Computed values

Formula; Symmetry; Case; Functional; Remark; Result
Na6BaTi8O20; R-3, no. 148; -; r²SCAN+U; -; bulk modulus 93 GPa
CaAc2ZrTe6; P2_1/c, no. 14; -; rev-vdW-DF2; -; cell volume per atom 34.3 Å3/atom
As4S6; Fd-3m; (411) surface; r²SCAN+rVV10; -; surface formation energy 0.09 J/m2
Mg4NiV3P16O48; P-1, no. 2; -; r²SCAN+U; -; "crystal density 3.03 g/cm³; energy relative to the most stable decomposition products 7 meV/atom"
LaFeGe2; P-1, no. 2; -; r²SCAN; -; "largest site-resolved magnetic moment 2.41 μB; magnetization 0.00 T; magnitude of the spin polarization at the Fermi level 0.00 %; lowest energy among non-FM spin configurations, referenced to FM -77 meV per magnetic atom"
Ba3Pd2Te; Cmmm, no. 65; -; r²SCAN+rVV10; -; bulk modulus 27 GPa
MgHgSn2P4; I-4, no. 82; -; r²SCAN+rVV10; -; "rigidity modulus 30 GPa; modulus of elasticity in tension 79 GPa"
Tb6Zr6N11; Cm, no. 8; -; r²SCAN; 4f moments left out; net magnetization 0.00 μB per atom